Calculations on skutterudite LaCo4Sb12 with r2SCAN yield a ⟨V_Bader⟩(La) of 22.8 Å³, a ⟨V_Bader⟩(Co) of 13.7 Å³ and a ⟨V_Bader⟩(Sb) of 25.8 Å³.
Calculations on Er3Cu4Ge4 (Immm) with r2SCAN yield an elastic constant C44 of 73.6 GPa, an elastic constant C55 of 72.3 GPa and an elastic constant C66 of 93.7 GPa.
Calculations on ordered RuAs0.5P1.5 (Pm) with r2SCAN yield a conduction-band effective mass of 0.71 m0.
Calculations on Sr3RhBi3 (C2/m) with r2SCAN+rVV10 yield a ρ × λ (worst axis) of 115 ×10⁻¹⁶ Ω m².
Calculations on VCrAlC (P63mc) with r2SCAN yield a total magnetic moment per atom of 0.0 μ_B/atom.
With r2SCAN, we obtain for YMoGe3 (P63/mmc) an unscreened Drude plasma energy of 2.94 eV, a minimum principal-axis bare plasma energy ħω_p,min of 2.28 eV, a lowest plasmon energy of 17.59 eV, a solar energy absorption of an opaque layer of 48 %, a luminous transmittance T_lum for a 10 nm thin film of 20 % and a width of the hyperbolic region of 0.00 eV.
Calculations on CaHf15O31 (P1) with r2SCAN yield a calculated E_g (with SOC) of 3.82 eV.
With r2SCAN, we obtain for Mg2HfAl5 (I4/mmm) a CIE 1976 lightness of 85, an a* value of 1, a CIELAB yellow-blue coordinate b* of -1 and a C* (CIELAB color) of 1.
With r2SCAN, we obtain for Sr2Zn5Sn (Cmcm) a ⟨V_Bader⟩(Sr) of 19.4 Å³, a ⟨V_Bader⟩(Zn) of 20.7 Å³ and a ⟨V_Bader⟩(Sn) of 37.4 Å³.
With r2SCAN, we obtain for Sr2Au3Sn4Bi (P-4m2) a number of electrons in occupied 5d states per Au atom of 9.7, a gold 5d band centre (filled states only, Fermi level at zero) of -5.03 eV, a number of electrons in occupied 5s states per Sn atom of 1.6, a tin 5s band centre (filled states only, Fermi level at zero) of -7.44 eV, a number of electrons in occupied 5p states per Sn atom of 3.1 and a tin 5p band centre (filled states only, Fermi level at zero) of -3.13 eV.
With r2SCAN, we obtain for RbPu2F7 (Cmmm) an absolute local spin moment on Pu including SOC of 4.22 μ_B and a total spin mag. moment incl. SO coupling of 9.70 μB per formula unit.
With r2SCAN, we obtain for Mg5Rh6Sn (Cmmm) an unscreened Drude plasma energy of 5.65 eV, a minimum principal-axis bare plasma energy ħω_p,min of 5.51 eV, a lowest plasmon energy of 16.09 eV, a −Re(ε)/Im(ε) at a wavelength of 633 nm of 0.33, a solar energy absorption of an opaque layer of 37 % and a luminous transmittance T_lum for a 10 nm thin film of 31 %.
Calculations on Y2AgGe2 (P4/mbm) with r2SCAN yield a Ge quadrupolar coupling constant C_Q (absolute value) of 57.5 MHz and a highest nuclear quadrupole resonance frequency of germanium of 9.57 MHz.
With r2SCAN, we obtain for Hf6Zn23Si (Fm-3m) a calculated E_g (with SOC) of 0.00 eV.
Calculations on PdCr2Te4 (Fd-3m) with r2SCAN+rVV10 yield a bulk modulus B of 68 GPa.
With r2SCAN, we obtain for AgAu8Zn6 (R-3) a ⟨V_Bader⟩(Ag) of 17.2 Å³, a ⟨V_Bader⟩(Au) of 21.4 Å³ and a ⟨V_Bader⟩(Zn) of 11.8 Å³.